Simulation summary

At the RPBE//rev-vdW-DF2 level, CH3OH adsorbed on Rh(211) precovered with 1.7 (Cp) per nm² (1.78 nm² cell) (remark: the same calculation in rev-vdW-DF2 missed its lab check on clean surfaces; the search may have missed a lower arrangement of the layer) shows an adsorption energy (negative if bound) of 0.05 eV.
According to transition-state theory with Eckart tunneling on PBE0-D3(BJ)//ωB97X-D3(BJ), the gas-phase protolysis MgCp2 + CH3OH → Mg(CH3O)Cp + CpH (remark: the same calculation in ωB97M-V missed its lab check on rates) has a log10 of the rate constant in cm³ molecule⁻¹ s⁻¹ (100 °C, high-pressure limit) of -15.5, a log10 of the rate constant in cm³ molecule⁻¹ s⁻¹ (200 °C, high-pressure limit) of -15.0, a log10 of the rate constant in cm³ molecule⁻¹ s⁻¹ (300 °C, high-pressure limit) of -14.8 and a log10 of the rate constant in cm³ molecule⁻¹ s⁻¹ (400 °C, high-pressure limit) of -14.5.
At the LDA on r²SCAN+rVV10 geometries level, a free-standing (112) film of 8 cation layers cut from tetragonal (P42/nmc) ZrO2 (indexed on a 3.6 × 3.6 × 5.2 Å cell, in-plane lattice relaxed, with areas as cut, bare) (remark: not checked against measurements; the film left that phase as it relaxed, and what it became depends on the search) shows an excess energy per surface area (mean of both faces, relative to the crystal) of 1.217 J/m² and an energy relative to the bulk monoclinic (P21/c) phase of 405.8 meV per cation.
At the r²SCAN+rVV10 level, the reaction H* + H* → H2(g) (recombinative desorption) at two bonded surface atoms (Ga-H and P-H) on (110) surface of GaP, otherwise clean (in-plane supercell area of 1.25 nm²) (remark: not checked against measurements) shows a reaction energy (to the separated products) of 0.49 eV.
At the r²SCAN+rVV10 level, the reaction Si-O + HBr → Si-Br + H-O of one molecule with one Si-O bond in H-free amorphous silicon oxycarbide with 9 at.% C (Si₄₂C₁₀O₆₄ model) (one typical bond, r = 1.63 Å, θ(Si–O–Si) = 134°, nearest neighbors of attacked Si: 4 O, of leaving O: 2 Si) (remark: barely checked against measurements; the glass is a bond-switching model; probably about 0.2 eV too low, to judge by coupled cluster on molecules; the attacked bond doesn't fully break) shows a transition-state energy (relative to the free gas and the empty glass) of 1.90 eV and an activation barrier (from the molecule's lowest state beside the bond) of 2.30 eV.
According to optB88-vdW//rev-vdW-DF2, NH₂ on Ru(10-15) in the presence of preadsorbed Cp (1.8 × 10¹⁴ cm⁻²) (in-plane cell area 1.69 nm²) (remark: the same calculation in rev-vdW-DF2 missed its lab check on clean surfaces; the clean surface's cell may differ in width) has a change in adsorption energy from the clean surface (positive if weaker) of 0.17 eV.
According to optB88-vdW//rev-vdW-DF2, AlHF adsorbed on RuAl(110) exposing both Al and Ru atoms (remark: the same calculation in rev-vdW-DF2 missed its lab check) has a formation energy (against Al(s) and HF(g)) of -3.62 eV.
At the r²SCAN+rVV10 level, single indium atom on free-standing graphene with a C monovacancy under a 6% biaxial tensile strain (remark: this method missed its lab check) shows an energy relative to an adatom on the pristine sheet (at its deepest site) of -2.26 eV and an energy relative to an adatom on the pristine sheet (at the transition state for passing through) of -1.88 eV.
According to r²SCAN + T-matrix and Boltzmann transport, Hf at the Mg position (HfMg) in MgO (magnesium oxide) in Fm-3m, No. 225 (q = +1, S = 1/2, n_def = 1 × 10²⁰ cm⁻³, no scattering by free electrons or holes) (remark: this method missed its lab check on dopants that give free carriers; the defect's scattering is probably a little low; leaves out scattering by the defect's spin or reorientation) has a mean phonon-defect scattering rate (2 THz) of 6.8 ns⁻¹, a mean phonon-defect scattering rate (3 THz) of 78 ns⁻¹, a mean phonon-defect scattering rate (4 THz) of 450 ns⁻¹, a mean phonon-defect scattering rate (6 THz) of 160 ns⁻¹, a mean phonon-defect scattering rate (8 THz) of 94 ns⁻¹ and a mean phonon-defect scattering rate (12 THz) of 160 ns⁻¹.
At the transition-state theory on r²SCAN+rVV10 with RPBE's prefactor level, a single Pd adatom at a square-microfacet (A-type) step on the Ni(111) surface (remark: this method missed its lab check on barriers; only a scale, as the barrier is under 3 kT) shows a rate per path of hopping on the terrace (250 °C) of 1.6e+11 s⁻¹ and a rate per path of hopping on the terrace (400 °C) of 2.7e+11 s⁻¹.
At the harmonic transition-state theory on r²SCAN+rVV10//rev-vdW-DF2 level, the reaction MoH2Cp2* → MoH2(cyclo[CCHCHCHCH])(Cp)* + H* on Mo(321) precovered with 10.8 O per nm² (1.67 nm² cell) (remark: the same calculation in rev-vdW-DF2 missed its lab check on clean surfaces' barriers; an adsorbate's ring lies on the surface, and has nearly left its metal; an adsorbed state may be short-lived; it may split as it lands; the barrier may be too low, as DFT didn't follow the whole path; the path may rise further; only an estimate, as no saddle converged; may be too fast, as any rise to the separated fragments isn't counted) shows a log10 of the forward rate constant in s⁻¹ (200 °C) of 8.0, a log10 of the forward rate constant in s⁻¹ (300 °C) of 8.8 and a log10 of the forward rate constant in s⁻¹ (400 °C) of 9.4.
According to optB88-vdW//rev-vdW-DF2, Si₂H₆_ads + I_ads → SiH₃SiH₂_ads + HI_ads on the ScSi(010) surface (axes c < a < b) terminated by both Sc and Si (remark: not checked against measurements) has a reaction energy (each species adsorbed separately) of 2.12 eV.
According to B3LYP-D4/C-PCM, the second transition state in the aqueous cleavage of the Si-N bond of SiCl(OH)2-NHSiH3 (a cluster model of nitride with leftover Cl) by H3PO4 with H3O⁺ (3 further explicit waters, etchant at 1 mol/L, its parts already together, associative path; at this point: Si-N breaks) has a Si-N distance (bond to the leaving group) of 2.565 Å and a magnitude of the imaginary frequency of 144 cm-1.
At the r²SCAN with HSE06 band edges level, Re at the Zn position (ReZn) in MgO₂Zn in Pmc2₁, No. 26 (atomically ordered alloy, each species in equilibrium with its pure elemental phase) (remark: an unsure finite-size correction; not checked against measurements) shows a formation energy with Fermi level in mid gap of 2.49 eV and a most stable charge with Fermi level in mid gap of 3 e.
According to r²SCAN+rVV10 on rev-vdW-DF2 geometries, an ordered monolayer of the carboxylic acid C19H38O2 (R-COOH → RCOO* + H*, R = octadecyl, H* on a surface anion) on clean rutile SnO₂(110) slab (2.33 molecules per square nanometre, with 1 in the computational cell) (remark: this kind of calculation missed its lab check; sensitive to the slab's thickness; such changes were mostly too negative) has a change in work function on coating (the step in the vacuum level, with no band bending) of -2.00 eV.
At the hybrid DFT (HSE06) level, the In-N pair (InHf–NO) in monoclinic hafnia (charge -1, spin 1/2, on the O site with 3 Hf at a mean 2.08 Å, about C1 symmetry, nucleus: Hf with 6 O at 2.04 to 2.23 Å and 1 N at 2.10 Å, 2.1 Å from the atom with the most spin) (remark: this charge is never the stable one; the isotropic part lacks core polarization) shows a principal ¹⁷⁷Hf hyperfine value (smallest in size) of -23.5 MHz, a principal ¹⁷⁷Hf hyperfine value (middle in size) of -25.9 MHz and a principal ¹⁷⁷Hf hyperfine value (largest in size) of -27.6 MHz.
According to DFT (PBEsol), the band of the La-O stretch of O bonded to Hf and three La (mixed with the La-O stretch of OH bonded to three La; the lower in wavenumber of 2 such; one mode per cell) at the reacting site after the step O-H* + O-HfCl3* → (O)2HfCl2* + HCl (earlier: HfCl4 binds at O-H and loses Cl as HCl) on hydroxylated hexagonal La₂O₃(0001) with 10.0 × 10¹⁴ OH per cm² (in-plane cell area of 1.2 nm²) (remark: not checked against measurements; one of several forms of this termination; the product may have lower forms; less sure, as it couples to atoms that were held; rough, from few k-points) has an infrared intensity (per cell, summed over both in-plane directions) of 56 km/mol.
According to r²SCAN-D4/SMD//B3LYP-D4, the aqueous reaction Si(NH₂)(OH)₂-N(SiH₃)₂ + H₂PO₄⁻ (Si–N scission, SiN_x cluster model) (associative pathway, 3 additional explicit waters, etchant concentration 1 mol/L) (remark: this method missed its lab check; probably overstates the barrier, as another protonated group would leave first; ωB97M-V's Si-N barriers are far below those from measured etch rates) has a Gibbs energy barrier at 25 °C (largest rise from the reactants or any minimum reached first) of 34.2 kJ/mol and a log10 of the Eyring rate per bond in s⁻¹ (25 °C, 1 mol/L of etchant) of 6.8.
According to r²SCAN+rVV10, the band of the antisymmetric C-H stretch of CH3 bonded to C (4 modes per cell) at the reacting site after the step O-H* + SiMe3(NEt2) → O-SiMe2(NEt2)* + CH4 on α-cristobalite SiO₂(101) surface with 4.9 single silanol groups per nm² (in-plane cell area of 1.6 nm²) (remark: such values missed their lab check in r2SCAN+rVV10; the product may have lower forms) has a harmonic wavenumber of the band's lowest mode of 3095 cm-1 and a harmonic wavenumber of the band's highest mode of 3110 cm-1.
According to DFT (r2SCAN), an O atom (bonded to 4 In; 2.99 Å from the defect) at an O vacancy (charge +2; the missing O was bonded to 4 In; nearest metals In at 2.2 Å, In at 2.4 Å, In at 2.7 Å, In at 2.7 Å and In at 3.3 Å) in a-InGaO (In:Ga = 3:1) (remark: such values missed their lab check; a learned potential made the glass; includes a lasting rearrangement of the glass) has a quadrupole coupling C_Q of ¹⁷O of -3.76 MHz and a field-gradient asymmetry η of 0.70.
At the G0W0@ωB97X-D3(BJ)//ωB97X-D3(BJ) level, gaseous GeMe2F2 (name: difluorodimethylgermane) shows a binding energy of occupied level 7 (counted from the highest, with levels of like energy grouped) of 15.1 eV, a binding energy of occupied level 8 (counted from the highest, with levels of like energy grouped) of 15.5 eV, a binding energy of occupied level 9 (counted from the highest, with levels of like energy grouped) of 15.5 eV, a binding energy of occupied level 10 (counted from the highest, with levels of like energy grouped) of 16.1 eV and a binding energy of occupied level 11 (counted from the highest, with levels of like energy grouped) of 18.4 eV.
At the rev-vdW-DF2//r²SCAN+rVV10 level, initially bare ZrN(100), after replacing 1.2 N per nm² by 3 Cl each (0.84 nm² cell) shows a work function of 4.74 eV and a change in work function from the unmodified surface of 2.02 eV.
According to r²SCAN+rVV10, an antiparallel bilayer of GaSe-type InS with its upper layer shifted 5/12 of the cell's long diagonal from AbbA AccA stacking (sites lettered from the bottom, anions in capitals, AbbA BaaB is at 1/3) (remark: not checked against measurements) has an energy relative to AbbA BaaB stacking of 10.82 meV per unit cell and an interlayer spacing between the facing atomic planes of 3.103 Å.
At the level of a mean-field microkinetic model on RPBE//rev-vdW-DF2 (worse than guessing on published processes), thermal ALD of TiSi₂ by sequential TiCl₄ and then SiH₃N(CH₃)₂ exposures on Si/Ti-terminated C54-type TiSi₂(131) (axes ordered a < b < c) (doses: 10 Pa for 2 s then 100 Pa for 10 s, with 5 s purges) (remark: this model missed its lab check; some by-products' volatility is assumed; saturation is unsure, as dense layers rebuild the surface; no growth of TiSi2, with solid SiC favoured; that may be false, as this functional puts deposition too far uphill) shows a net Si growth per cycle (100 °C) of 0.00 atoms/nm² and a net Ti growth per cycle (100 °C) of 0.00 atoms/nm².
At the harmonic transition-state theory on optB88-vdW//rev-vdW-DF2 level, the reaction W(CH3)* → W* + CH3* on Si-terminated tetragonal WSi2(112) precovered with 4.8 CH per nm² (1.24 nm² cell) (remark: the same calculation in rev-vdW-DF2 missed its lab check on clean surfaces' barriers; the layer rearranges into a higher form than its reference, and a lower one may exist; the surface itself rearranges; only an estimate, as no saddle converged) shows a log10 of the backward rate constant in s⁻¹ (300 °C, per site at unit coverages) of 0.3.
At the DFT (PBEsol) level, perovskite-type BaZrO₃ co-doped on the Zr sublattice with 1 Ga and 1 Nb per 8 formula units (lowest-energy arrangement among those sampled, no residual stress, space group C2/m, pseudocubic axes a ≤ b ≤ c, single domain, 0 K, constant-strain conditions) (remark: the same calculation in r2SCAN+rVV10 missed its lab check) shows a lowest principal static permittivity of 58.1, a middle principal static permittivity of 63.2 and a highest principal static permittivity of 117.
According to RPBE//rev-vdW-DF2, the reaction SiH₃N(CH₃)₂* → SiH₂N(CH₃)₂* + H* on Si-terminated CoSi₂(111) precovered with 4.0 (Cp) per nm² (in-plane cell area 1.49 nm²) (remark: the layer has a lower arrangement that the search missed; the saddle has no imaginary mode on a rigid slab; the layer rearranges into a higher form than its reference, and a lower one may exist; the clean surface was searched harder than the layer; it binds differently on the clean surface; the clean surface's cell may differ in width; the clean surface's value is doubtful) has an energy of the transition state less that on the clean surface, both relative to the gas of 1.69 eV.
According to ωB97M-V/SMD//B3LYP-D4, the aqueous cleavage of the Si-Br bond of Si(SiH3)3-Br (a cluster model of silicon after a halogen's etch) by HF2⁻ (6 further explicit waters, etchant at 1 mol/L, associative path) (remark: this method missed its lab check) has an electronic energy of the reactant complex relative to the separated reactants of -38.2 kJ/mol, an electronic energy of the first transition state relative to the separated reactants (Si-F forms) of -37.9 kJ/mol, an electronic energy of the intermediate relative to the separated reactants (adduct) of -69.8 kJ/mol and an electronic energy of the product complex relative to the separated reactants of -61.0 kJ/mol.
According to ωB97M-V//r²SCAN+rVV10, the ligand transfer O* + SOF2 → O-SOF* + F*, which hands F to a top In atom (originally bonded to 5 O) on bare bixbyite In2O3(111) (1.78 nm² cell) (remark: not checked against measurements; a higher saddle may lie on the way; a ligand has nearly transferred in the adsorbed state) has an activation barrier (from the adsorbed state) of 1.15 eV and an overall barrier (largest rise from any state to a later one) of 1.15 eV.
At the LAK on r²SCAN geometries level, a Ga atom (with a share of the trapped electrons; neighbours O at 1.96, 2.01, 2.02 and 2.11 Å; nearest metal Ga at 2.45 Å; 3.15 Å from the defect) at interstitial H (charge -1; as a hydroxyl; nearest metals Ga at 2.3 Å, Ga at 2.8 Å, Ga at 2.8 Å, Ga at 2.8 Å and Ga at 3.2 Å) in a-InGaO (In:Ga = 1:5) (remark: such values missed their lab check; a learned potential made the glass; the structure isn't a minimum in HSE06; metals trap two of the electrons, and in HSE06 such forms are almost never as stable as charge +1) shows a quadrupole coupling C_Q of ⁷¹Ga of -31.8 MHz and a field-gradient asymmetry η of 0.61.
At the r²SCAN+rVV10 level, the etch step (*Si)(*SiH)2Si• + CH3F(g) → (*Si)(*SiH)2SiF + CH3(g) (the dangling bond taking F from CH3F) on Si(110), with one H on each top Si atom (1.25 nm² cell) shows a zero-point correction to the activation barrier (from the adsorbed state) of -0.09 eV, a zero-point correction to the transition-state energy (relative to the separated reactants) of -0.07 eV, a zero-point correction to the adsorption energy before reaction of 0.02 eV and a zero-point correction to the reaction energy (from the separated reactants to the separated products) of -0.18 eV.
According to LC-ωPBE-D3(BJ)/SMD//B3LYP-D4, the attack by the O atom of aqueous NH₂OH on SnO₂ (modeled by the Sn(OH)₃-OSn(OH)₃ cluster) with rupture of the Sn–O bond (3 extra explicit H2O, [etchant] = 1 M, incoming ligand coordinates to the metal first) (remark: this method missed its lab check; the change with temperature is unreliable; the metal has fewer neighbors than in many solids, so may react far more easily than its film; the metal may hold too few waters; ωB97M-V's barriers on metals are below measured ones; forms with a further bridge, which can be much lower, were left out) has a log10 of the Eyring rate per bond in s⁻¹ (80 °C, 1 mol/L of etchant) of 7.2.